r²SCAN+rVV10 with HSE06 band edges predicts that tetragonal Si3Ge(210) [diamond structure (310)] on a monoclinic As2S3(010) substrate has a valence band offset ΔE_v (positive if lower in As2S3) of 1.15 eV and a conduction band offset ΔE_c (positive if lower in As2S3) of -0.729 eV.
r²SCAN+rVV10 with HSE06 band edges predicts that rhombohedral SrCN2(01-12) on a cubic Si(110) substrate has a valence band offset ΔE_v (positive if lower in Si) of -3.32 eV and a conduction band offset ΔE_c (positive if lower in Si) of -0.0233 eV.